Formula & Space group & Case & Method & Result \\
\hline
RuCo$_{2}$Ga & #225 & - & PET-OMat-S (machine-learned potential) & lowest ω$_{opt}$(Γ) (< 0 if imaginary) 162.4 cm^-1 \\
RbAg$_{3}$Te$_{2}$ & #164 & - & DFT (PBEsol) & lowest ω$_{opt}$(Γ) (< 0 if imaginary) 38.59 cm^-1; direction-averaged optical dielectric constant 6.091; orientationally averaged refractive index in the long-wavelength limit 2.468; birefringence (n$_{e}$ − n$_{o}$) -0.180 \\
LaSnC & #129 & - & hybrid DFT (HSE06) & lowest ω$_{opt}$(Γ) (< 0 if imaginary) -212.2 cm^-1 \\
HfPbGe2O8 & Cmm2 & - & DFT (PBEsol) & lowest ω$_{opt}$(Γ) (< 0 if imaginary) 85.61 cm^-1 \\
InAl3P3Sb & P3m1 & on the lattice of InAl3P3As & rVV10 & lowest ω$_{opt}$(Γ) (< 0 if imaginary) 40.89 cm^-1 \\
AsSeCl & P3m1 & at 4 GPa & DFT-LDA & lowest ω$_{opt}$(Γ) (< 0 if imaginary) 135.4 cm^-1 \\
B$_{2}$NP & #115 & - & r²SCAN+D3(BJ) & lowest ω$_{opt}$(Γ) (< 0 if imaginary) 269.6 cm^-1; direction-averaged optical dielectric constant 7.450; orientationally averaged refractive index in the long-wavelength limit 2.729 \\
Cs$_{2}$VI$_{3}$F & #71 & - & hybrid DFT (HSE06) & lowest ω$_{opt}$(Γ) (< 0 if imaginary) 27.66 cm^-1 \\